First-principles data

[r2SCAN ΔSCF on r2SCAN+rVV10 geometries] clean Co(0001) surface, surface Co atom (bonded to 9 Co, and to Al of the adsorbate; 0.1 Å above the adsorbate-free surface's top heavy atom; one of 2 alike) beside intact adsorbed AlEt3, adsorbed at a surface density of 1.19 × 10¹⁴ per cm² (remark: its lab check passed, but had no case like this; partly dissociated, with a bond stretched by over 18%; at best metastable, as a reacted form is lower; about the mean of a spin-split line): core-level Co 2p3/2 binding-energy shift (relative to the substrate's own line) = -0.08 eV, initial-state part of the Co 2p3/2 shift (relative to the substrate's own line) = -0.15 eV, final-state (screening) part of the Co 2p3/2 shift (relative to the substrate's own line) = 0.07 eV